Computed values

Q: What does HSE06 give for LuAuSi in P6<sub>3</sub>mc, no. 186?
A: The incompressibility is 111 GPa.

Q: What does PBEsol give for RuPdGa<sub>2</sub> in Fm-3m, no. 225?
A: The cell volume per atom is 14 Å3/atom.